Calculated properties

crystal	case	functional	remark	result
an O vacancy near the interface of Al2SiO5 on GaN(0001)	1.1 Å into the amorphous Al2SiO5 from interface 2, the N face, (000-1), of GaN against Al2SiO5, total charge 0, reaction: among the atoms of the O vacancy + H2, a step that breaks Al-Si and H-H and forms Al-H, Al-H, Al-H, O-Si and Si-H	r2SCAN+rVV10	one path at one site in one model; a more direct path may be much lower; not checked against measurements	barrier for the forward reaction 1.82 eV; energy of the transition state relative to the final state 2.01 eV
O vacancy defect near the polar-face SiO2/4H-SiC interface, model no. 3	0.6 Å into the amorphous SiO2 from interface 2, the C face, (000-1), of 4H-SiC against SiO2, total charge +1, reaction: among the atoms of Si-H-C, a step that breaks C-H and Si-H and forms C-Si and O-H	HISS	one path at one site in one model; a more direct path may be much lower; the reactants have a lower arrangement; not checked against measurements	barrier for the forward reaction 0.77 eV
N dangling bond (backed by two Si) near the interface of Si3N4 on the polar faces of GaN	3.3 Å into the amorphous Si3N4 from interface 1, the Ga face, (0001), of GaN against Si3N4, total charge 0, reaction: N• + H2 → N-H + H	HISS	one path at one site in one model; not checked against measurements	barrier for the forward reaction 0.37 eV; energy of the transition state relative to the final state 0.97 eV; reaction energy ΔEr (EFS − EIS) -0.60 eV
O dangling bond (backed by two Al) near the interface of amorphous Al2O3 on monolayer MoS2	1.2 Å into the amorphous Al2O3 from interface 1, total charge 0, reaction: O-H → bare O + H on a nearby anion	HSE06+D3(BJ)	one path at one site in one model; not checked against measurements	barrier for the forward reaction 0.13 eV
oxygen vacancy near the SiO2/Si(001) interface	0.0 Å into the Si from interface 1, total charge 0, reaction: among the atoms of Si-Si + HCl, a step that breaks Si-Si and Cl-H and forms Si-H, Si-H and Si-Cl	RPBE	one path at one site in one model; a more direct path may be much lower; not checked against measurements	barrier for the forward reaction 1.16 eV; energy of the transition state relative to the final state 0.60 eV
SiO2 on Si0.5Ge0.5(001) strained to Si	Si dangling bond (backed by two Si and one Ge, a centre of the Pb family) near the interface, 0.9 Å into the Si0.5Ge0.5 from interface 1, total charge 0, reaction: Si• + HF → Si-F + H	r2SCAN	one path at one site in one model; the released atom ends up bonded, not free; an end point may not be fully relaxed; more than one step, with one saddle converged; not checked against measurements	barrier for the forward reaction 1.30 eV
a Ge dangling bond (backed by three Ge) near the interface of GeO2 on Ge(001)	0.9 Å into the Ge from interface 1, total charge 0, reaction: Ge-H → bare Ge + H in a nearby bond	HISS	one path at one site in one model; not checked against measurements	barrier for the forward reaction 2.33 eV; energy of the transition state relative to the final state 0.84 eV; reaction energy ΔEr (EFS − EIS) 1.49 eV
O-vacancy defect close to the Al2O3 (amorphous)/ZnO(11-20) heterointerface	5.3 Å into the amorphous Al2O3 from interface 1, total charge 0, reaction: the O vacancy + H2 → 2 H on its cations	HISS	one path at one site in one model; not checked against measurements	barrier for the forward reaction 0.82 eV; energy of the transition state relative to the final state 2.02 eV; reaction energy ΔEr (EFS − EIS) -1.20 eV
threefold-coordinated Ge atom bonded to two Ge and one O, close to the HfO2/Ge(001) interface	0.4 Å into the Ge from interface 2, the lower (001) face of Ge against HfO2, total charge 0, reaction: among the atoms of Ge-H + HF, a step that breaks Ge-H, O-Hf, Hf-O, O-H and Hf-F and forms Ge-F, Hf-O and H-H	RPBE	one path at one site in one model; a more direct path may be much lower; an end point may not be fully relaxed; may include a change elsewhere in the stack; more than one step, with one saddle converged; the path dips below its start; not checked against measurements	barrier for the forward reaction 1.14 eV
an O vacancy near the interface of orthorhombic Hf0.5Zr0.5O2(100) on amorphous SiO2	5.9 Å into the orthorhombic Hf0.5Zr0.5O2 from interface 1, total charge +2, reaction: H in the O vacancy + H on a nearby anion → the vacancy + H2	HSE06	one path at one site in one model; the reactants have a lower arrangement; not checked against measurements	barrier for the forward reaction 0.96 eV; reaction energy ΔEr (EFS − EIS) 0.85 eV
Ga3≡N• dangling bond near the SiO2/polar Al0.25Ga0.75N interfaces	0.9 Å into the Al0.25Ga0.75N from interface 2, the N face, (000-1), of Al0.25Ga0.75N against SiO2, total charge 0, reaction: N-H → bare N + H on a nearby anion	r2SCAN	one path at one site in one model; not checked against measurements	barrier for the forward reaction 1.14 eV; energy of the transition state relative to the final state 0.36 eV; reaction energy ΔEr (EFS − EIS) 0.78 eV